With r²SCAN, we obtain for amorphous Ge27Si22Se27Te24 (remark: a learned potential made the glass) a static relative permittivity ε$_r$ of 14.3.

With r²SCAN, we obtain for a-Sb$_{37}$Ge$_{14}$S$_{49}$ (remark: a learned potential made the glass) a static relative permittivity ε$_r$ of 20.2.

With r²SCAN, we obtain for amorphous 37.7SnO$_2$-18.2In$_2$O$_3$-32.5ZnO-11.7Ga$_2$O$_3$ (mol%) (remark: a learned potential made the glass) a static relative permittivity ε$_r$ of 14.0.

With r²SCAN, we obtain for a-Ge$_{24}$As$_{18}$Te$_{58}$ (remark: a learned potential made the glass) a static relative permittivity ε$_r$ of 21.9.

With r²SCAN, we obtain for a-Ge$_{14}$Ga$_8$Te$_{78}$ (remark: a learned potential made the glass) a static relative permittivity ε$_r$ of 32.1.

Calculations on amorphous 53.8In$_2$O$_3$-38.5SnO$_2$-7.7SiO$_2$ (mol%) with r²SCAN (remark: a learned potential made the glass) yield a static relative permittivity ε$_r$ of 15.1.

With r²SCAN, we obtain for a-Si$_{35}$Se$_{65}$ (remark: a learned potential made the glass) a static relative permittivity ε$_r$ of 6.08.

Calculations on amorphous 70.1TiO$_2$-29.9La$_2$O$_3$ (mol%) with r²SCAN (remark: a learned potential made the glass) yield a static relative permittivity ε$_r$ of 24.7.

With r²SCAN, we obtain for amorphous Si40As29Se31 (remark: a learned potential made the glass) a static relative permittivity ε$_r$ of 9.50.

With r²SCAN, we obtain for amorphous 40.8Ta$_2$O$_5$-59.2ZrO$_2$ (mol%) (remark: a learned potential made the glass) a static relative permittivity ε$_r$ of 21.5.

Calculations on a-Ge$_{35}$Te$_{44}$Se$_{21}$ with r²SCAN (remark: a learned potential made the glass) yield a static relative permittivity ε$_r$ of 19.7.

With r²SCAN, we obtain for a-Hf$_{0.55}$Si$_{0.25}$Al$_{0.2}$O$_{1.2}$N$_{0.467}$ (remark: a learned potential made the glass) a static relative permittivity ε$_r$ of 16.4.

With r²SCAN, we obtain for amorphous As26Se43S31 (remark: a learned potential made the glass) a static relative permittivity ε$_r$ of 8.94.

Calculations on amorphous Al73B22Si5 oxide with r²SCAN (remark: a learned potential made the glass) yield a static relative permittivity ε$_r$ of 7.44.

Calculations on amorphous 30.7In$_2$O$_3$-41.8ZnO-17SiO$_2$-10.5SnO$_2$ (mol%) with r²SCAN (remark: a learned potential made the glass) yield a static relative permittivity ε$_r$ of 13.9.

Calculations on amorphous Al36La36Hf22Ti6 oxide with r²SCAN (remark: a learned potential made the glass) yield a static relative permittivity ε$_r$ of 17.3.

With r²SCAN, we obtain for amorphous 60.9La$_2$O$_3$-13Al$_2$O$_3$-17.4ZrO$_2$-8.7HfO$_2$ (mol%) (remark: a learned potential made the glass) a static relative permittivity ε$_r$ of 23.5.

Calculations on a-Ge$_{28}$Te$_{45}$S$_{17}$Se$_{10}$ with r²SCAN (remark: a learned potential made the glass) yield a static relative permittivity ε$_r$ of 15.4.

Calculations on amorphous 82.8SnO$_2$-7.5Ga$_2$O$_3$-9.7HfO$_2$ (mol%) with r²SCAN (remark: a learned potential made the glass) yield a static relative permittivity ε$_r$ of 15.7.

With r²SCAN, we obtain for amorphous 84.4SiO$_2$-9.2P$_2$O$_5$-6.4B$_2$O$_3$ (mol%) (remark: a learned potential made the glass) a static relative permittivity ε$_r$ of 3.97.

With r²SCAN, we obtain for amorphous In65Zn18Ga11Si6 oxide (remark: a learned potential made the glass) a static relative permittivity ε$_r$ of 15.6.

Calculations on a-Hf$_{0.33}$Ba$_{0.31}$La$_{0.3}$Al$_{0.06}$O$_{1.214}$N$_{0.198}$ with r²SCAN (remark: a learned potential made the glass) yield a static relative permittivity ε$_r$ of 17.9.

With r²SCAN, we obtain for amorphous 65.8In$_2$O$_3$-29.1WO$_3$-5.1Ga$_2$O$_3$ (mol%) (remark: a learned potential made the glass) a static relative permittivity ε$_r$ of 19.3.

With r²SCAN, we obtain for amorphous Si57Al24Zr10B9 oxynitride with 16% N (remark: a learned potential made the glass) a static relative permittivity ε$_r$ of 6.28.

With r²SCAN, we obtain for amorphous 67.9ZnO-19Ga$_2$O$_3$-13.1SnO$_2$ (mol%) (remark: a learned potential made the glass) a static relative permittivity ε$_r$ of 12.8.

Calculations on a-Ge$_{32}$As$_{14}$Te$_{30}$Se$_{24}$ with r²SCAN (remark: a learned potential made the glass) yield a static relative permittivity ε$_r$ of 16.4.

With r²SCAN, we obtain for amorphous Ge28Ga19Se53 (remark: a learned potential made the glass) a static relative permittivity ε$_r$ of 17.0.

With r²SCAN, we obtain for amorphous Si75Al17Zr8 oxide (remark: a learned potential made the glass) a static relative permittivity ε$_r$ of 5.04.

Calculations on a-Ge$_{27}$As$_5$Te$_{68}$ with r²SCAN (remark: a learned potential made the glass) yield a static relative permittivity ε$_r$ of 27.6.

Calculations on a-Si$_{38}$N$_{29}$H$_{33}$ (density 2.060 g/cm³) with r²SCAN (remark: a learned potential made the glass) yield a static relative permittivity ε$_r$ of 6.88.

With r²SCAN, we obtain for a-Hf$_{0.77}$La$_{0.23}$O$_{1.747}$N$_{0.092}$ (remark: a learned potential made the glass) a static relative permittivity ε$_r$ of 20.5.

With r²SCAN, we obtain for amorphous 39.2SnO$_2$-34.2ZrO$_2$-14.6Ga$_2$O$_3$-12In$_2$O$_3$ (mol%) (remark: a learned potential made the glass) a static relative permittivity ε$_r$ of 16.7.